DFT results

1. germanium (Ge), pair made of bismuth at a substitutional site and boron at a substitutional site, at the measured lattice, charge 0, atom: Ge with 3 Ge at 2.44 to 2.45 Å and 1 Bi at 2.70 Å, 2.7 Å from the defect: HSE06 ΔSCF on r2SCAN geometries (remark: such values missed their lab check; one k-point can split like atoms by about 0.3 eV) core-level Ge 2p binding-energy shift (relative to the perfect crystal) 0.12 eV